DFT results

Q: What does r2SCAN+rVV10 give for (Mg, Ti) co-doped layered hexagonal Al$_{0.75}$Sc$_{0.25}$N with 8.33% Mg and 8.33% Ti on the cation sites, layers held flat (no applied stress, one SQS realization with cell contents Al$_{28}$Sc$_{12}$Ti$_{4}$Mg$_{4}$N$_{48}$)?
A: The CN_eff(Mg) is 4.8, the average bond length of Mg is 2.108 Å, the CN_eff(N) is 4.5 and the average bond length of N is 2.010 Å.